Simulation summary

Q: What does PET-OMat-S (machine-learned potential) give for Mg14ZnIn (Amm2)?
A: The volume is 22 Å³/atom.

Task: estimate the r2SCAN+rVV10 result for PbSnSe2 (R-3m) (+3.6% uniaxial strain along [11-20]).
Answer: volume 28 Å³/atom

Task: estimate the rigid-ion Morse (force field) result for Sn2GeSiO8 (I-4) (+0.75% (100) biaxial strain).
Answer: volume 11 Å³/atom

Task: estimate the DFT (PBEsol) result for SnGeSi6O16 (C2) (+2% (010) biaxial strain) (remark: doubtful).
Answer: hole mass (harmonic mean over directions) 3.191 m_e